DFT results

Crystal; System; Method; Remark; Change in the barrier to electrons at the gate electrode (positive when the effective work function goes up) [eV]
N vacancy in a stack of orthorhombic Hf0.5Zr0.5O2 between TiN(111) electrodes; within the electrode, d = 1.2 Å from interface 1, site with 6 Ti bonds, 6.3×10¹³ cm^-2; HSE06 hybrid DFT; "one site in one model; the oxide holds a little charge at the Fermi level; run without spin; only its sign was checked against measurements"; 0.01
substitutional N_O in the a-SiO2-based stack between TiN(001) electrodes, O excess 1.7 nm⁻²; N = 8.6×10¹³ cm⁻², 1.9 Å from the electrode's outermost plane at interface 1, site with 2 Si and 1 Ti bonds; DFT (PBEsol); "one site in one model; only its sign was checked against measurements"; 0.20
interstitial hydrogen in an amorphous HfO2 stack between TiN(111) electrodes, enriched by 5.2 O per nm²; 0.9 Å from the outermost atomic plane of the electrode at interface 1, 8.6×10¹³ cm⁻²; r2SCAN meta-GGA; "one site in one model; includes a wider rearrangement of the stack; only its sign was checked against measurements"; 0.25
F_O substitution in the TiN(001)/amorphous ZrO2/TiN(001) sandwich; N = 8.6×10¹³ cm⁻², 2.0 Å from the electrode's outermost plane at interface 1, site with 1 Ti and 3 Zr bonds; r2SCAN meta-GGA; "one site in one model; includes another atom's leaving its site; includes a wider rearrangement of the stack; the oxide holds a little charge at the Fermi level; only its sign was checked against measurements"; -0.11